- Sr₃In₄Al₂ (010) surface (C2/m, no. 12), 9.7 Å film: HISS density of states within about 0.2 eV of the Fermi energy 0.527 states/eV per atom
- Ti2TaW2Mo4 (C2/m), (100) surface, 19.1 Å film: DFT (PBEsol) density of states within about 0.2 eV of the Fermi energy 0.831 states/eV per atom